Computed values

When 193Ir Mössbauer spectroscopy of CaIrO3 [P6322, #182] is calculated with r²SCAN, the quadrupole splitting (Ir) is 3.77 mm/s, the field gradient Vzz (Ir) is 24.4 ×10²¹ V/m² and the field gradient's asymmetry (Ir) is 0.00.

When 197Au Mössbauer spectroscopy of Ba3Ag9Au2 [Immm, #71] is calculated with r²SCAN, the quadrupole splitting (Au) is 1.96 mm/s, the field gradient Vzz (Au) is 18.5 ×10²¹ V/m² and the field gradient's asymmetry (Au) is 0.14.